First-principles data

Crystal, Space group, Functional, Shear modulus [GPa], Young's modulus [GPa]
SrPd2Al, Pmmn, r2SCAN, 24, 64
monoclinic copper magnesium indium sulfide (Cu2MgIn2S5), #8, r2SCAN, 25, 67
BaLa2PtO5, P4/mbm, r2SCAN+rVV10, 53, 139
cubic Hf3ZrBN3, #221, r2SCAN, 175, 425
orthorhombic TiPt3Cu2 intermetallic, #65, r2SCAN, 88, 234
orthorhombic Dy2Rh2In intermetallic, #71, r2SCAN, 33, 91
orthorhombic Hf4BN2, #63, r2SCAN, 130, 326
orthorhombic Y6Pt2Al intermetallic, #71, r2SCAN, 29, 76